Simulation summary

At the PBE+D3(BJ) level, a 2D sheet of monoclinic ordered WS0.5Se1.5 [No. 10] (1L) shows a calculated E_g (direct) of 1.667 eV.